Computed values

With r2SCAN meta-GGA, we obtain for Ba3La2(CO3)5F2 (space group C2/m, monoclinic) a n(C 2p) per atom summed over filled states of 1.4, an occupied C 2p band centre relative to the VBM of -6.16 eV, a n(O 2p) per atom summed over filled states of 4.8, an occupied O 2p band centre relative to the VBM of -3.35 eV, a n(F 2p) per atom summed over filled states of 5.7 and an occupied F 2p band centre relative to the VBM of -3.15 eV.